Simulation summary

beta-MoSi2, Br incorporated on the Si sublattice by r²SCAN (remark: this charge state isn't settled) -> shortest Br–Mo separation, defect charge +1 2.51 Å, Br dopant offset from the lattice site at q = +1 0.12 Å, shortest Br–Mo separation, defect charge -1 2.50 Å, Br dopant offset from the lattice site at q = -1 0.17 Å, shortest Br–Mo separation, defect charge -3 2.61 Å, Br dopant offset from the lattice site at q = -3 0.13 Å